Calculated properties

## (101) MgN2Ta surface in I41/amd, no. 141, 11.5 Å film
r²SCAN results
density of states within about 0.2 eV of the Fermi energy: 0.249 states/eV per atom

## (11-20) Ag2La2SiSn surface in P3m1, no. 156, 9.3 Å film
r²SCAN results
remark: doubtful
density of states within about 0.2 eV of the Fermi energy: 0.347 states/eV per atom

## (001) InIrO4 surface in P2/c, no. 13, 7.9 Å film
LDA (VWN) results
density of states within about 0.2 eV of the Fermi energy: 0.698 states/eV per atom

## (100) In5Mg4Zn surface in P-1, no. 2, 10.1 Å film
rev-vdW-DF2 results
density of states within about 0.2 eV of the Fermi energy: 0.397 states/eV per atom

## Ru3Co2Ni in P3m1, (11-20) surface, 3.9 Å film
LDA results
density of states within about 0.2 eV of the Fermi energy: 1.463 states/eV per atom
near-EF spin polarization: -23.14 %
maximum local spin moment: 1.875 μ_B

## (101) FePt4Rh5 surface in P4/mmm, no. 123, 10.7 Å film
r²SCAN results
remark: not the ground state; doubtful
density of states within about 0.2 eV of the Fermi energy: 1.329 states/eV per atom
near-EF spin polarization: 4.43 %
maximum local spin moment: 3.445 μ_B

## Sr2AgGe2 in C2/m, (010) surface, 9.3 Å film
r2SCAN+D3(BJ) results
density of states within about 0.2 eV of the Fermi energy: 0.506 states/eV per atom

## (11-20) Co2FeNi surface in R3m, no. 160, 7.4 Å film
r²SCAN results
density of states within about 0.2 eV of the Fermi energy: 0.851 states/eV per atom
near-EF spin polarization: -68.28 %
maximum local spin moment: 3.256 μ_B